compound	symmetry	system	functional	remark	result
cadmium tin oxide CdSn₅O₆	Pm, #6	-	r2SCAN+D3(BJ)	-	mean interlayer spacing ⟨d⟩ 4.707 Å
CsRbCdPb	Ama2	-	PBEsol	-	E_form -0.2 eV per atom
Ca-Ni-In compound CaNiIn₂	-	thin film exposing the (001) face, about 8 Å thick, with Cd for the outermost In	vdW-DF3-opt2	-	electron work function 4.1 eV
La-Pd-Ag compound La₃Pd₂Ag	R-3c, #167	neutral Ag antisite on the Pd site, 24-atom cell	HSE06	-	electronic DOS in a window of about ±0.4 eV centered on the Fermi energy 0.758 states/eV per atom
Hf3CN2	P4/mmm	-	r2SCAN	-	electronic DOS in a window of about ±0.4 eV centered on the Fermi energy 0.239 states/eV per atom
zirconium titanium nitride ZrTi₃N₂	Amm2, #38	(010)-oriented surface, 13.9 Å film	r2SCAN+SOC	-	surface formation energy 2.3 J/m^2
tantalum telluride Ta₃Te₄	P6₃/m, #176	(0001)-oriented surface, 3.6 Å film	HISS	doubtful: it includes the strain energy of another functional's geometry	surface formation energy 0.5 J/m^2
zirconium tin sulfide ZrSn₂S₆	P-31m, #162	-	r2SCAN+D3(BJ)	-	hole effective mass mh* harmonically averaged over directions 0.788 m0
Mn-Ag-Cu compound MnAg₈Cu₂	C2/m, #12	-	PBEsol	-	average distance between Ag and its 12 nearest neighbours 2.809 Å
CuAlSeTe	Cc	(010) surface, 8.2 Å film	MACE-MPA-0+D3(BJ) (machine-learned potential)	-	surface formation energy 0.6 J/m^2
rhombohedral LaGaO3	R-3c	Eu substituting for La, 12.5% Eu	v2-sregTM	-	total spin moment ms of the cell 6 μ_B; maximum site-projected spin moment 5.986 μ_B
Ag2ZnF5	Cc	-	LDA	-	electronic DOS in a window of about ±0.4 eV centered on the Fermi energy 0.440 states/eV per atom
Ta3Ti2WRu6	Imm2	-	r2SCAN	-	mean atomic volume 15 Å3/atom
Si5C3	P3m1	neutral Si-on-C antisite (site 2 of 3), 32-atom cell	r2SCAN+rVV10	-	electronic DOS in a window of about ±0.4 eV centered on the Fermi energy 0.129 states/eV per atom
Ba-Ag-In compound BaAg₂In₂	P4/nmm, #129	-	r2SCAN+SOC	-	electronic DOS in a window of about ±0.2 eV centered on the Fermi energy 0.626 states/eV per atom
CsIF	I4/mmm, #139	(001)-oriented surface, 10.5 Å film	r2SCAN	-	surface formation energy 1.0 J/m^2